Simulation summary

With transition-state theory on rev-vdW-DF2//r²SCAN+rVV10 (no better than guessing on published processes), we obtain for the initial uptake of tetrakis(dimethylamido)titanium with no inhibitor on clean (110) surface of molybdenum in comparison with amorphous SiO2 bearing 4.1 OH per square nanometer (under 10 Pa of precursor) (remark: this method missed its lab check on sticking probabilities; first steps on ideal surfaces, not a film's selectivity; one patch of a glass that a learned potential made; the slab has a lower form; this approach missed its lab check on selectivity; uptake on Mo(110) may be too high; uptake on SiO2 may be too high) a log10 of the uptake rate on Mo(110) over that on SiO2 (150 °C) of 0.0, a log10 of the uptake rate on Mo(110) over that on SiO2 (250 °C) of 0.4 and a log10 of the uptake rate on Mo(110) over that on SiO2 (350 °C) of 1.8.